crystal & space group & system & functional & remark & result \\
\hline
CsSiP2O7F & P21 & Sn substituting for P (site 2 of 2), 1 in 8 & HSE06 & - & theoretical maximum bandgap in the neighbourhood of the Fermi energy 3.748 eV; theoretical occupied-unoccupied gap 1.893 eV; total spin moment per cell 1 μB; largest local spin magnetic moment μ$_{spin}$ 0.856 μB \\
Ir5CuAl4 & P4/mmm & - & GGA-PBEsol & - & enthalpy of formation -0.72 eV atom⁻¹ \\
Pd2Cu2Sn & C2/m & Zn substituting for Pd, 1 in 12 & HSEsol & - & density of states within about 0.4 eV of the Fermi energy 0.257 states/eV per atom \\
MgSc2N & P63/mmc & (11-20) surface, 8.0 Å film & r2SCAN+D3(BJ)-ATM & - & WF 3.28 eV \\
cubic Pt$_3$Au intermetallic & Pm$\bar{3}$m & - & GGA-PBEsol & - & V/N 15.5 Å3/atom \\
trigonal ordered TaW$_{0.5}$Mo$_{0.5}$N$_2$ & P3m1 & P dopant on a N site ($\mathrm{P_{N}}$) (next to 6 Ta), 1 in 16 & r²SCAN & - & substitution energy E$_{sub}$ 3.17 eV \\
cubic AgGa$_7$ intermetallic & Fm$\bar{3}$m & neutral Ag vacancy ($\mathrm{V_{Ag}}$), 32-atom cell & GGA-PBEsol & - & average displacement of first-nearest-neighbor atoms away from the defect site -0.056 Å; maximum change in position of a host atom 0.056 Å \\
BaH2At & Cm & Se substituting for At (22-fold site), 1 in 8 & HSE06 & - & theoretical maximum bandgap in the neighbourhood of the Fermi energy 3.355 eV; theoretical occupied-unoccupied gap 0.000 eV \\
triclinic SrAg$_3$Ga$_9$ intermetallic & P$\bar{1}$ & neutral Ga vacancy ($\mathrm{V_{Ga}}$) (5-fold site), 26-atom cell & HSE06 & doubtful: a label or description may not fit the structure that was computed & density of states within about 0.4 eV of the Fermi energy 0.278 states/eV per atom \\
trigonal lithium strontium oxide (Li$_2$SrO$_2$) & P$\bar{3}$m1 & - & MACE-MPA-0 (machine-learned potential) & - & elastic constant C$_{44}$ 51.78 GPa; isotropic Poisson ratio (VRH) 0.245; aggregate compressional wave velocity V$_P$ 6.078 km s⁻¹; shear sound speed (polycrystalline) 3.531 km s⁻¹; θ$_D$ from elastic constants 505.0 K \\
HfZrPd4In2 & P-6m2 & - & HSE06 & doubtful: it includes the strain energy of another functional's geometry & enthalpy of formation -0.79 eV atom⁻¹ \\
Pb6Sn2Se7Te & Pm & - & vdW-DF3-opt2 & - & theoretical maximum bandgap in the neighbourhood of the Fermi energy 0.439 eV; theoretical occupied-unoccupied gap 0.439 eV \\
AuAl$_2$ (purple plague) & - & thin film exposing the (311) face, about 13 Å thick, with In for the outermost Al & r²SCAN & - & density of states within about 0.2 eV of the Fermi energy 0.439 states/eV per atom \\
tetragonal TiAuAl intermetallic & I4mm & (1 1 0)-oriented surface, 6.2 Å film & GGA-PBEsol & - & surface energy γ 1.65 J/m² \\
tetragonal magnesium zirconium antimonide (MgZrSb) & I4/mmm & (0 0 1)-oriented surface, 14.7 Å film & r2SCAN+SOC & - & WF 3.48 eV \\
monoclinic Fe$_2$Ir intermetallic & C2/m & (1 0 0)-oriented surface, 4.2 Å film & r²SCAN & - & density of states within about 0.2 eV of the Fermi energy 0.772 states/eV per atom; near-E$_F$ spin polarization -51.17 %; largest local spin magnetic moment μ$_{spin}$ 3.196 μB \\
hexagonal barium palladium germanide (BaPd$_6$Ge$_4$) & P$\bar{6}$m2 & Zn dopant on a Ge site ($\mathrm{Zn_{Ge}}$) (9-fold site), 1 in 12 & HSE06 & doubtful: it includes the strain energy of another functional's geometry & substitution energy E$_{sub}$ 0.00 eV \\
monoclinic titanium platinum silicide (Ti$_3$Pt$_4$Si$_4$) & C2/m & neutral Si vacancy ($\mathrm{V_{Si}}$) (next to 2 Pt, 1 Si and 6 Ti), 33-atom cell, from the pure elements & rMS-RPBEl & doubtful: it includes the strain energy of another functional's geometry & formation energy E$_f$ 2.60 eV \\
rhombohedral calcium bismuth tin oxide (CaBi$_2$SnO$_6$) & R3 & Sb dopant on a Sn site ($\mathrm{Sb_{Sn}}$), 1 in 4 & r²SCAN & - & lattice parameter a 5.901 Å; unit-cell edge length c 14.71 Å; mean dopant–neighbour distance over the 6 closest atoms 2.008 Å; volume change per atom -0.291 % \\
tetragonal RbSrCl2Br & P4/mbm & (101) surface plane, 7.0 Å thick & HSE06 & doubtful: the cells may differ in a second way, such as a distortion that only some of them made, so their differences needn't come from the stated change & E$_{vac}$ − E$_{VBM}$ 6.81 eV \\
rhombohedral TiNb$_2$Mo$_4$Al intermetallic & R$\bar{3}$m & Cr dopant on a Mo site ($\mathrm{Cr_{Mo}}$) (14-fold site), 1 in 16 & GGA-PBEsol & - & density of states within about 0.4 eV of the Fermi energy 0.980 states/eV per atom; near-E$_F$ spin polarization -1.09 %; total spin moment per cell 0.853 μB; largest local spin magnetic moment μ$_{spin}$ 0.948 μB \\
orthorhombic iron cobalt boride (FeCo$_2$B$_4$) & Immm & - & HSE06 & - & theoretical electronic band gap 0.00 eV \\
LaCo & R-3m & Ni substituting for Co, 1 in 14 & r²SCAN & - & lattice parameter a 3.999 Å; unit-cell edge length c 22.29 Å; mean dopant–neighbour distance over the 3 closest atoms 2.353 Å; volume change per atom 0.170 % \\
SrSc2TiO6 & Pmn21 & neutral H interstitial, 40-atom cell & HSE06 & - & theoretical maximum bandgap in the neighbourhood of the Fermi energy 2.705 eV; theoretical occupied-unoccupied gap 2.181 eV; total spin moment per cell 1 μB; largest local spin magnetic moment μ$_{spin}$ 0.708 μB \\
tetragonal WRh$_6$Sn intermetallic & P4/mmm & Ta dopant on a W site ($\mathrm{Ta_{W}}$), 1 in 4 & r²SCAN & - & density of states within about 0.4 eV of the Fermi energy 0.647 states/eV per atom \\
trigonal ytterbium rhodium phosphide (YbRh$_6$P$_4$) & P3 & S dopant on a P site ($\mathrm{S_{P}}$) (9-fold site), 1 in 12 & SevenNet-0 (machine-learned potential) & doubtful & substitution energy E$_{sub}$ 2.07 eV \\
monoclinic cesium lead zinc sulfide (Cs$_2$PbZn$_2$S$_4$) & C2/m & - & GGA-PBEsol & - & bulk modulus K 31 GPa \\
orthorhombic RbO$_4$Br & Pnma & neutral H in an interstitial position ($\mathrm{H_{i}}$), 48-atom cell & r²SCAN & - & total spin moment per cell 1 μB; largest local spin magnetic moment μ$_{spin}$ 0.279 μB \\
monoclinic ordered LiBiSe$_{0.25}$S$_{0.75}$ & Cm & - & LAK & doubtful: it includes the strain energy of another functional's geometry & ΔH$_{mix}$ relative to LiBiS (P21/m) and LiBiSe (P21/m) 0.743 meV atom⁻¹ \\
tetragonal MnAl$_3$ intermetallic & P4$_2$/mnm & - & GGA-PBEsol & - & bulk modulus K 110 GPa \\
tetragonal barium copper zinc oxide (Ba$_2$CuZnO$_4$) & P4/mmm & Al dopant on a Cu site ($\mathrm{Al_{Cu}}$), 1 in 4 & r2SCAN+SOC & - & substitution energy E$_{sub}$ -4.37 eV \\
LaH2Cl & R-3m & sheet, 3 layers & r2SCAN+D4 & - & electron band mass 1.72 m0 \\